First-principles data

When WVN2 (P3m1) (+5.4% shear strain between [1-100] and [11-20]) is calculated with r2SCAN, the density of states within about 0.2 eV of the Fermi energy is 0.651 states/eV per atom, the E_strain is 7.476 meV atom⁻¹ and the shearing stress (τ) is 3.916 GPa.
We ran EAM (force field) on hexagonal close-packed rhenium (biaxially strained by -0.75% in the (0001) plane) and found that its E_strain is 3.922 meV atom⁻¹ and its average in-plane stress (tensile positive) is -5.748 GPa.
When FePt (iron platinum) (Pm-3m, No. 221) is calculated with EAM (force field) (remark: not the ground state; without LO-TO splitting), the maximum zone-center phonon frequency (no LO-TO splitting) is 229 cm-1.
When MoHfN₂ (P-6m2, No. 187) (-3% axial strain along [1-100] at fixed cross-section) is calculated with MACE-MPA-0 (machine-learned potential), the E_strain is 14.75 meV atom⁻¹ and the uniaxial stress (tension positive) is -15.29 GPa.